First-principles data

[PBEsol on r²SCAN+rVV10 geometries] isolated slab with 4 metal-atom layers built from bulk ferroelectric Pca21 HfO2 in the (101) orientation, polar axis c, with 3 H2O taken up on each face and 1 × (H⁺ taken off on the positive face and H⁺ added on the negative face) per 36 Å² cell (remark: not checked against measurements; sensitive to the arrangement of H): vacuum level difference between the polar faces (positive minus negative) = 1.04 eV